DFT results

C on N's site next to Zr on Al's site in wurtzite AlN (space group P63mc) (charge +1, spin 1/2, about C3v symmetry, nucleus: Al with 4 N at 1.89 to 1.90 Å, 2.87 Å from the atom with the most spin) was studied in DD-PBE0 on HSE06 geometries, where its ²⁷Al CQ equals 1.75 MHz and its net spin within the atom's Voronoi cell equals -0.001 electrons.